Calculated properties

(001) CuSe$_2$ surface (space group Pa$\bar{3}$, #205), slab thickness = 9.1 Å by DFT (PBEsol) → surface energy 0.3 J/m2
(001) fcc Li surface, slab thickness = 4.3 Å by DFT (PBE) → surface energy 0.5 J/m2
(11$\bar{2}$0) InGaBAs$_3$ surface (space group P3m1, #156), slab thickness = 3.9 Å by PET-MAD-S 1.6 (machine-learned potential) → surface energy 0.3 J/m2
(110) vacancy-ordered double perovskite Cs$_2$PbCl$_6$ surface (space group Fm$\bar{3}$m, #225), slab thickness = 11.5 Å by MACE-MPA-0 (machine-learned potential) → surface energy 0.1 J/m2
(001) MoCo$_2$B$_4$ surface (space group Immm, #71), slab thickness = 12.4 Å by PET-OMat-S (machine-learned potential) → surface energy 2.3 J/m2
(100) Hf$_4$AuCu surface (space group C2/m, #12), slab thickness = 22.9 Å by PET-OMAD-S (machine-learned potential) → surface energy 2.4 J/m2
(11$\bar{2}$0) CdMnSe$_2$ surface (space group R3m, #160), slab thickness = 8.6 Å by MACE-MPA-0+D3(BJ) (machine-learned potential) → surface energy 0.6 J/m2
(11$\bar{2}$0) ZrRuN$_2$ surface (space group R$\bar{3}$m, #166), slab thickness = 6.6 Å by MACE-MPA-0 (machine-learned potential) → surface energy 1.5 J/m2
(100) InAgTe$_2$ surface (space group P$\bar{4}$2$_1$m, #113), slab thickness = 11.0 Å by r2SCAN meta-GGA (remark: doubtful: it includes the strain energy of another functional's geometry) → surface energy 0.2 J/m2
(001) W$_2$Re surface (space group Fmmm, #69), slab thickness = 13.3 Å by EAM (force field) → surface energy 2.5 J/m2
(11$\bar{2}$0) KSr$_2$AsI$_2$ surface (space group P$\bar{6}$m2, #187), slab thickness = 9.0 Å by PBEsol+D3(BJ) (remark: doubtful: it includes the strain energy of another functional's geometry) → surface energy 0.7 J/m2
(010) TiSiO$_4$ surface (space group Cmmm, #65), slab thickness = 9.5 Å by DFT (PBE) → surface energy 1.1 J/m2